Calculations on AlB3N4 (Amm2) with r²SCAN yield a theoretical minimum direct band gap of 6.126 eV.
With BEEF-vdW, we obtain for C6Al2Cl10N2S4 (P-1) (at 0.5 GPa) a theoretical minimum direct band gap of 0.816 eV.
Calculations on Hf2GeSiO8 (P2/m) (lattice fixed to that of Hf2SnSiO8) with LDA yield a theoretical minimum direct band gap of 1.333 eV.
Calculations on Si2CO6 (C2) (+1.5% biaxial strain in the (001) plane) with HSE yield a theoretical minimum direct band gap of 8.215 eV.
With r²SCAN, we obtain for Be2Zn5S5Se2 (R3m) a theoretical minimum direct band gap of 2.541 eV.
In the lab, unstrained ZnSiP2 (I-42d) shows a smallest direct gap of 2.96 eV (298 K). Calculations on chalcopyrite ZnSiP2 (I-42d) (-2.4% (110) biaxial strain) with optB86b-vdW yield a theoretical minimum direct band gap of 0.988 eV.
Calculations on KNaZn3O4 (Cm) (+2.25% (001) biaxial strain, out-of-plane dimension fixed) with HSE yield a theoretical minimum direct band gap of 2.744 eV.
With HSE, we obtain for B4PAsBiSb (Pm) a theoretical minimum direct band gap of 0.973 eV.